{"formula": "Ba2MgTe2I2", "sg": "I4/mmm", "xc": "SevenNet-0 (machine-learned potential)", "formation energy [eV/atom]": -1.58}
{"formula": "Rb4HCl2Br", "sg": "P2/m", "case": "uniaxial [100] strain of +1%", "xc": "rev-vdW-DF2", "volume [Å³/atom]": 36.3}